Calculated properties

zirconium oxide (#29), zirconium-site carbon / G₀W₀@r2SCAN + r2SCAN relaxation energies (remark: the host's gap may be too narrow; the carriers probably lie mostly on the host's atoms; not converged with the cell's size; not checked against measurements) / transition level above valence band (0/-2): 4.21 eV
interstitial Sb in a-SiCN:H with 39 at.% H, mean over cells' lowest sites / r2SCAN+rVV10 on r2SCAN geometries (remark: not checked against measurements; the glass is a bond-switching model; inside a band) / transition level above valence band (+3/+2): -0.79 eV / transition level above valence band (+2/+1): -0.08 eV
cubic Sc2O3 (Ia-3), La on Sc's site, on the 8a site with 6 O neighbours at a mean 2.12 Å / DD-RSH-CAM (remark: less sure for a partly filled d or f shell; the carriers may be the host's own; a charge may not be stable; the host's gap may be too wide) / transition level above valence band (+2/+1): 0.67 eV / transition level below conduction band (+2/+1): 6.61 eV
4H-silicon carbide, silicon-site gallium, on the 2b site with 4 C neighbours at a mean 1.89 Å / HSE (remark: may be too deep; the host's gap may be too narrow; not checked against measurements) / transition level above valence band (0/-1): 0.33 eV / transition level below conduction band (0/-1): 2.81 eV [expt.: SiC (4H, P63mc): defect level above the valence band 0.3 eV (for Ga, acceptor), defect level above the valence band 267 meV (for Ga, acceptor, cubic site, photoluminescence)]
ferroelectric LN (#161), oxygen-site boron / DD-RSH-CAM (remark: an unsure finite-size correction) / transition level above valence band (+5/+3): 4.86 eV / transition level below conduction band (+5/+3): 1.43 eV
zinc-blende Si₀.₅Ge₀.₅ (#216), interstitial vanadium atom, an ordered alloy, in its lowest form at each charge / DD-r2SCAN (remark: the spin is unsure; not checked against measurements) / transition level above valence band (+2/+1): 0.40 eV / pressure coefficient of the transition level's height above the valence band (+2/+1): -6 meV/GPa / pressure coefficient of the transition level's depth below the conduction band (+2/+1): -10 meV/GPa
Nb atom occupying the B lattice site of a freestanding h-BN single layer / dielectric-dependent range-separated hybrid r2SCAN (remark: such values missed their lab check) / transition level above valence band (+2/+1): -0.28 eV / transition level relative to the vacuum level (+2/+1): -8.13 eV / transition level above valence band (+1/0): 3.00 eV / transition level relative to the vacuum level (+1/0): -4.85 eV / transition level above valence band (0/-1): 5.88 eV / transition level relative to the vacuum level (0/-1): -1.97 eV
indium gallium zinc oxide (#160), gallium-site zirconium / DD-RSH-CAM + a hydrogenic model with r2SCAN's band mass (remark: less sure for a partly filled d or f shell; the host's gap may be too wide; this method missed its lab check) / transition level above valence band (+1/0): 4.44 eV / transition level below conduction band (+1/0): 0.03 eV
ordered In₀.₇₅Al₀.₂₅As (#215), interstitial titanium atom, an ordered alloy / r2SCAN+rVV10 with HSE06 band edges (remark: a lower state may be missing; spin-orbit coupling matters here, and is left out; less sure for a partly filled d or f shell; a charge may not be stable) / transition level above valence band (+3/+2): 0.50 eV / transition level below conduction band (+3/+2): 0.54 eV / transition level above valence band (+2/+1): 0.68 eV / transition level below conduction band (+2/+1): 0.36 eV
2H-molybdenum ditelluride (#194), interstitial copper atom / r2SCAN+rVV10 with HSE06 band edges + a hydrogenic model with r2SCAN's band mass (remark: a lower state may be missing; not converged with the cell's size; less sure for a partly filled d or f shell) / transition level above valence band (+1/0): 1.16 eV / transition level below conduction band (+1/0): 0.03 eV
Hf_Se in free-standing monolayer 1T-HfSe₂ / HSE (remark: such values missed their lab check) / transition level above valence band (+2/+1): 0.66 eV / transition level below conduction band (+2/+1): 0.71 eV / transition level relative to the vacuum level (+2/+1): -5.48 eV / transition level above valence band (-1/-2): 1.75 eV / transition level below conduction band (-1/-2): -0.38 eV / transition level relative to the vacuum level (-1/-2): -4.39 eV
paratellurite (tellurium dioxide), oxygen-site fluorine / r2SCAN with HSE06 band edges (remark: the host's gap may be too narrow; the carriers probably lie mostly on the host's atoms; this method missed its lab check) / transition level above valence band (+1/-1): 2.88 eV / transition level below conduction band (+1/-1): 1.29 eV
beta-silicon nitride (#176), silicon-site iridium, net spin 0 μB at charge -3 and 1 μB at charge -4 / HSE (remark: an unsure charge correction) / transition level above valence band (-3/-4): 4.48 eV / transition level below conduction band (-3/-4): 1.28 eV
CuAu-ordered GaAlAs2 (P-4m2), Na on Al's site, an ordered alloy / r2SCAN with HSE06 band edges + a polaron self-interaction correction (remark: may be too deep) / transition level above valence band (-1/-2): 0.85 eV / transition level below conduction band (-1/-2): 1.00 eV
diamond cubic silicon (#227), interstitial tantalum atom / r2SCAN with HSE06 band edges (remark: a lower state may be missing; spin-orbit coupling matters here, and is left out; less sure for a partly filled d or f shell) / transition level above valence band (0/-1): 1.01 eV / transition level below conduction band (0/-1): 0.13 eV [expt.: Si (Fd-3m): defect level below the conduction band 0.22 eV (for Ta, acceptor, probably interstitial), defect level below the conduction band 0.22 eV (for Ta, acceptor, interstitial)]
GeAsSe (#52), interstitial aluminum atom / DD-RSH-CAM (remark: a lower state may be missing; this method missed its lab check) / transition level above valence band (+3/+1): 1.19 eV / transition level below conduction band (+3/+1): 1.29 eV / transition level above valence band (+1/-1): 1.66 eV / transition level below conduction band (+1/-1): 0.82 eV